First-principles data

crystal	case	functional	remark	stable charge across the gap of GaAs [e]
Ga dangling bond (backed by two As and one O) with added NH2 near the interface of Al2O3 on Ga-terminated GaAs(001)	0.7 Å inside GaAs from interface 1, the cation-terminated top GaAs (001) surface capped by Al2O3	HISS	one site in one model; shallow levels aren't counted; a lower structure may be missing; the passivant also bonds to other atoms	0.00